Calculated properties

crystal; space group; theory; result
La4N2Te2S; C2/m; r²SCAN+rVV10; "mean Bader basin volume V_Bader of La 22.1 Å³; mean Bader basin volume V_Bader of N 16.8 Å³; mean Bader basin volume V_Bader of Te 44.0 Å³; mean Bader basin volume V_Bader of S 27.9 Å³"
PdPtZn; Cm, no. 8; r²SCAN; "mean Bader basin volume V_Bader of Pd 15.2 Å³; mean Bader basin volume V_Bader of Pt 17.6 Å³; mean Bader basin volume V_Bader of Zn 10.4 Å³"
Zr6ON; R32, no. 155; r²SCAN; "mean Bader basin volume V_Bader of Zr 20.4 Å³; mean Bader basin volume V_Bader of O 10.4 Å³; mean Bader basin volume V_Bader of N 12.0 Å³"
Sr2GaNbO6; Fm-3m, no. 225; r²SCAN; "mean Bader basin volume V_Bader of Sr 15.8 Å³; mean Bader basin volume V_Bader of Ga 6.7 Å³; mean Bader basin volume V_Bader of Nb 8.6 Å³; mean Bader basin volume V_Bader of O 12.7 Å³"